{"compound": "Cd₃Fe gate on a-Al₂O₃", "method": "r²SCAN", "remark": "a learned potential made the glass", "electrode work function (WF) after interface cleavage [eV]": 3.91, "unrelaxed work of separation [J/m2]": 0.562}
{"compound": "LuMo gate on a-Al₂O₃", "method": "r²SCAN", "remark": "a learned potential made the glass", "electrode work function (WF) after interface cleavage [eV]": 3.08, "unrelaxed work of separation [J/m2]": 3.10}
{"compound": "Ir3Co on amorphous HfO2", "method": "r²SCAN", "remark": "a learned potential made the glass", "electrode work function (WF) after interface cleavage [eV]": 4.99, "unrelaxed work of separation [J/m2]": 1.99}
{"compound": "SbSn gate on a-Al₂O₃", "method": "r²SCAN", "remark": "a learned potential made the glass", "electrode work function (WF) after interface cleavage [eV]": 4.31, "unrelaxed work of separation [J/m2]": 0.525}
{"compound": "Ti₃Co gate on a-ZrO₂", "method": "r²SCAN", "remark": "a learned potential made the glass", "electrode work function (WF) after interface cleavage [eV]": 3.63, "unrelaxed work of separation [J/m2]": 4.13}
{"compound": "MgNi on amorphous Al2O3", "method": "r²SCAN", "remark": "a learned potential made the glass", "electrode work function (WF) after interface cleavage [eV]": 3.30, "unrelaxed work of separation [J/m2]": 1.61}
{"compound": "PbSn gate on a-HfO₂", "method": "r²SCAN", "remark": "a learned potential made the glass", "electrode work function (WF) after interface cleavage [eV]": 3.98, "unrelaxed work of separation [J/m2]": 0.377}
{"compound": "BaSi₃ gate on a-HfO₂", "method": "r²SCAN", "remark": "a learned potential made the glass", "electrode work function (WF) after interface cleavage [eV]": 2.32, "unrelaxed work of separation [J/m2]": 1.61}
{"compound": "TiTl gate on a-ZrO₂", "method": "r²SCAN", "remark": "a learned potential made the glass", "electrode work function (WF) after interface cleavage [eV]": 3.53, "unrelaxed work of separation [J/m2]": 1.64}
{"compound": "Ru3Pt on amorphous ZrO2", "method": "r²SCAN", "remark": "a learned potential made the glass", "electrode work function (WF) after interface cleavage [eV]": 4.70, "unrelaxed work of separation [J/m2]": 1.89}
{"compound": "CaGa gate on a-HfO₂", "method": "r²SCAN", "remark": "a learned potential made the glass", "electrode work function (WF) after interface cleavage [eV]": 2.82, "unrelaxed work of separation [J/m2]": 2.60}
{"compound": "BiLa gate on a-Al₂O₃", "method": "r²SCAN", "remark": "a learned potential made the glass", "electrode work function (WF) after interface cleavage [eV]": 2.67, "unrelaxed work of separation [J/m2]": 1.83}
{"compound": "Ti₃Mo gate on a-ZrO₂", "method": "r²SCAN", "remark": "a learned potential made the glass", "electrode work function (WF) after interface cleavage [eV]": 3.67, "unrelaxed work of separation [J/m2]": 4.29}
{"compound": "Mn₃Ru gate on a-HfSiO₄", "method": "r²SCAN", "remark": "a learned potential made the glass", "electrode work function (WF) after interface cleavage [eV]": 4.30, "unrelaxed work of separation [J/m2]": 1.46}
{"compound": "Os3Mn on amorphous Al2O3", "method": "r²SCAN", "remark": "a learned potential made the glass", "electrode work function (WF) after interface cleavage [eV]": 4.81, "unrelaxed work of separation [J/m2]": 1.61}
{"compound": "Pd₃Sr gate on a-HfO₂", "method": "r²SCAN", "remark": "a learned potential made the glass", "electrode work function (WF) after interface cleavage [eV]": 2.76, "unrelaxed work of separation [J/m2]": 2.18}